First-principles data

PBE+D3(BJ) run on LiSbO₂ (P4mm, No. 99) finished: softest optical mode frequency at q = 0 (negative if unstable) = 250.8 cm⁻¹, one-third of the trace of the high-frequency dielectric tensor = 5.718, isotropically averaged refractive index n(λ → ∞) = 2.391